Q: What does DFT (r2SCAN) give for Pd4SnPbGe2 [Pm] (1 + 1 superlattice)?
A: The density of electronic states g(E) within roughly 0.4 eV on either side of the Fermi level is 0.281 states/eV per atom.

Q: What does DFT-PBEsol give for Re2V2ZrHf [#44] (1/1 superlattice)?
A: The density of electronic states g(E) within roughly 0.4 eV on either side of the Fermi level is 0.632 states/eV per atom.

Task: estimate the DFT (r2SCAN) result for AlInGa2Sb4 [P2221] (2 + 2 superlattice).
Answer: density of electronic states g(E) within roughly 0.4 eV on either side of the Fermi level 0.382 states/eV per atom

Q: What does DFT (r2SCAN) give for NiMnY2O6 [#187] (1/1 superlattice) (remark: doubtful: the k-mesh, or the interpolation on it, may be too coarse)?
A: The density of electronic states g(E) within roughly 0.4 eV on either side of the Fermi level is 0.186 states/eV per atom and the electron spin polarization in an energy window around E_F is 14.12 %.

Q: What does DFT-PBEsol give for HgAs2 [#98]?
A: The density of electronic states g(E) within roughly 0.4 eV on either side of the Fermi level is 0.184 states/eV per atom.

Task: estimate the DFT (LDA) result for GaInPSb [#156].
Answer: density of electronic states g(E) within roughly 0.4 eV on either side of the Fermi level 0.181 states/eV per atom

Task: estimate the DFT-PBEsol result for W3Nb [#166].
Answer: density of electronic states g(E) within roughly 0.4 eV on either side of the Fermi level 0.415 states/eV per atom

Q: What does DFT (LDA) give for Ni2PdCoGe2Si2 [#25] (2/2 superlattice)?
A: The density of electronic states g(E) within roughly 0.4 eV on either side of the Fermi level is 0.283 states/eV per atom.

Task: estimate the DFT (LDA) result for MoNiCuIr [Pmmm].
Answer: density of electronic states g(E) within roughly 0.4 eV on either side of the Fermi level 1.067 states/eV per atom

Q: What does DFT (LDA) give for Ni3CuFeY [#187]?
A: The density of electronic states g(E) within roughly 0.4 eV on either side of the Fermi level is 0.901 states/eV per atom, the electron spin polarization in an energy window around E_F is -37.31 % and the maximum local spin moment is 2.228 μB.

Q: What does DFT (LDA) give for TiZrSe4 [#164] (1/1 superlattice)?
A: The density of electronic states g(E) within roughly 0.4 eV on either side of the Fermi level is 0.290 states/eV per atom.

Task: estimate the DFT-PBEsol result for Ni2PdMn [#119] (remark: not the ground state; doubtful).
Answer: density of electronic states g(E) within roughly 0.4 eV on either side of the Fermi level 1.248 states/eV per atom and electron spin polarization in an energy window around E_F -11.93 %